Simulation summary

Q: What does GGA-PBEsol give for tetragonal TiV₃ [#129]?
A: The shear modulus is 26 GPa and the Young's modulus is 74 GPa.

Q: What does r2SCAN+rVV10 give for AgCd2InSe4 [Pmn21]?
A: The shear modulus is 13 GPa and the Young's modulus is 36 GPa.

Q: What does r2SCAN meta-GGA give for tetragonal FeCo₄Ni₈ [#87]?
A: The shear modulus is 106 GPa and the Young's modulus is 273 GPa.

Q: What does r2SCAN meta-GGA give for ZrRu2Au [P4/mmm]?
A: The shear modulus is 116 GPa and the Young's modulus is 297 GPa.

Task: estimate the r2SCAN meta-GGA result for orthorhombic GdPd₂Si [#62].
Answer: shear modulus 47 GPa and Young's modulus 126 GPa

Task: estimate the DFT-LDA result for orthorhombic rhodium monoarsenide [#62].
Answer: shear modulus 72 GPa and Young's modulus 192 GPa

Q: What does r2SCAN+U give for triclinic Ni₁₁V₆O₂₆ [#2]?
A: The shear modulus is 68 GPa and the Young's modulus is 173 GPa.

Q: What does r2SCAN+U give for beta-dinickel diphosphate?
A: The shear modulus is 69 GPa and the Young's modulus is 178 GPa.

Task: estimate the r2SCAN+U result for monoclinic CaCr(PO₄)₂ [#12].
Answer: shear modulus 59 GPa and Young's modulus 144 GPa

Task: estimate the GGA-PBEsol result for Zr2Ge [I4/mcm].
Answer: shear modulus 88 GPa and Young's modulus 216 GPa

Q: What does r2SCAN+rVV10 give for trigonal LaZnGeH [#156]?
A: The shear modulus is 66 GPa and the Young's modulus is 156 GPa.

Q: What does r2SCAN meta-GGA give for NaEuIrH6 [F-43m]?
A: The shear modulus is 27 GPa and the Young's modulus is 68 GPa.

Q: What does r2SCAN meta-GGA give for orthorhombic SmPdGe [#62]?
A: The shear modulus is 49 GPa and the Young's modulus is 126 GPa.

Q: What does r2SCAN meta-GGA give for tetragonal Be₂SnSiSb₄ [#82]?
A: The shear modulus is 39 GPa and the Young's modulus is 94 GPa.

Q: What does r2SCAN+rVV10 give for Cu2S [P43212]?
A: The shear modulus is 33 GPa and the Young's modulus is 90 GPa.

Task: estimate the r2SCAN meta-GGA result for tetragonal NbNi₅Cu₂ [#139].
Answer: shear modulus 85 GPa and Young's modulus 225 GPa